Simulation summary

Compound & Space group & Theory & Remark & ΔH$_{mix}$ relative to CdTiN$_2$ (Pna21) and MgTiN$_2$ (Pna21) [meV atom⁻¹] \\
\hline
triclinic ordered Mg$_{0.25}$Cd$_{0.75}$TiN$_2$ & P1 & PBEsol & doubtful: the cell and its end members may not have kept one structure & 15.03 \\
triclinic ordered Mg$_{0.75}$Cd$_{0.25}$TiN$_2$ & P1 & SCAN & doubtful: it includes the strain energy of another functional's geometry & 36.33 \\